First-principles data

According to DFT-r2SCAN, the strontium magnesium silver germanide Sr2MgAg3Ge4 [P-4m2] has a volume of 22.1 Å³/atom.
At the DFT-r2SCAN level, the lithium manganese americium nitride Li3MnAmN3 [R-3] shows an electron density of states mass of 7.3 m_e, an effective density of conduction states at 300 K of 4.9e+20 per cm³, a distance to the next conduction band of its spin of 0.18 eV, a hole mass of 3.5 m_e, a hole density of states mass of 14 m_e and an effective density of valence states at 300 K of 1.4e+21 per cm³.
According to DFT-r2SCAN, ordered ZnIn0.5Ga4.5 [P6/mmm] has a states at the Fermi level per eV per atom of its element (Zn 3d) of 0.018, a states at the Fermi level per eV per atom of its element (In 5s) of 0.12, a states at the Fermi level per eV per atom of its element (In 5p) of 0.32, a states at the Fermi level per eV per atom of its element (Ga 4s) of 0.11 and a states at the Fermi level per eV per atom of its element (Ga 4p) of 0.28.
According to r2SCAN+rVV10, C10H12CuN8O [P-1] has a mean Bader basin volume (Cu) of 10.6 Å³, a mean Bader basin volume (C) of 11.0 Å³, a mean Bader basin volume (O) of 17.7 Å³, a mean Bader basin volume (N) of 14.0 Å³ and a mean Bader basin volume (H) of 5.3 Å³.
At the DFT-r2SCAN level, ScPt2Ga [I4/mmm] shows a mean Bader charge (Sc) of 1.63 e, a mean Bader charge (Pt) of -1.03 e and a mean Bader charge (Ga) of 0.43 e.
At the DFT-r2SCAN level, the V-Pd-Au compound VPd6Au3 [P2_1/m] shows a mean Bader charge (V) of 1.27 e, a mean Bader charge (Pd) of -0.15 e and a mean Bader charge (Au) of -0.12 e.
According to DFT-r2SCAN, Hf4CN2 [C2/m] has a states at Fermi level with spin-orbit coupling of 0.25 per eV per atom and a cohesive energy with spin-orbit coupling of 7.27 eV/atom.
At the r2SCAN+rVV10 level, K2C4O2S2·2H2O [P21/c] shows a mean Bader charge (K) of 0.88 e, a mean Bader charge (H) of 0.58 e, a mean Bader charge (C) of 0.27 e, a mean Bader charge (O) of -1.25 e and a mean Bader charge (S) of -0.09 e.
At the DFT-r2SCAN level, Zr6AlN [R-3] shows a colour CIELAB (L*) of 77, a colour CIELAB (a*) of 2, a colour CIELAB (b*) of 2 and a colour CIELAB (C*) of 2.
At the DFT-HSE06 level, the nickel vanadium sulfide NiV2S6 [C2/m] shows a computed band gap of 0.00 eV.
At the r2SCAN+U+rVV10 level, Cu(NO3)2 [P-1] shows an other spins edge below the valence band top of 0.09 eV and an other spins edge above the conduction band bottom of 1.29 eV.
At the DFT-r2SCAN level, the Hf-Ni-Rh-Zn compound HfNiRhZn [I-4m2] shows a states at the Fermi level per eV per atom of its element (Hf 5d) of 0.49, a states at the Fermi level per eV per atom of its element (Ni 3d) of 0.22, a states at the Fermi level per eV per atom of its element (Rh 4d) of 0.19 and a states at the Fermi level per eV per atom of its element (Zn 3d) of 0.010.